DFT results

With MACE-MPA-0 (machine-learned potential), we obtain for orthorhombic Pd5Bi (Cmme) an E_f of -0.2 eV atom⁻¹.

Calculations on hexagonal TaMoCo6 (P-6m2) with GGA-PBEsol yield a density of states within about 0.2 eV of the Fermi energy of 0.981 states/eV per atom.

With GGA-PBEsol, we obtain for trigonal Al7InN8 (P-3m1) a median optical transition energy of 8.356 eV.

With SevenNet-0 (machine-learned potential), we obtain for rhombohedral Mg4RhCd2Ag (R-3m) a c44 of 7.32 GPa, a ν_VRH of 0.438, a speed of sound (longitudinal, polycrystalline) of 3.522 km/s, a vt (polycrystal) of 1.169 km/s and a Debye temperature (elastic) of 148.9 K.

With SCAN+rVV10, we obtain for cubic Cs2KRuC6N6 (Fm-3m) a magnetic moment per atom of 0.1 μB per atom.

With r²SCAN, we obtain for cubic Ta7Co (Pm-3) a density of states within about 0.2 eV of the Fermi energy of 0.920 states/eV per atom.

With HSE, we obtain for tetragonal PdNiSi (P4/nmm) (on the lattice of PdNiGe) a density of states within about 0.2 eV of the Fermi energy of 0.127 states/eV per atom.

Calculations on quaternary Heusler CrFeCoGe (F-43m) with GGA-PBEsol yield a c12 of 227.8 GPa, a c44 of 138.5 GPa, a largest on-site spin moment of 1.693 μ_B, a spin-orbit-induced magnetic anisotropy energy (positive for an easy axis) of 0.000 meV atom⁻¹, a uniaxial magnetocrystalline anisotropy constant Ku (positive for easy axis) of 0.000 MJ/m³ and a M_orb for the most magnetic atomic species of -0.008 μ_B.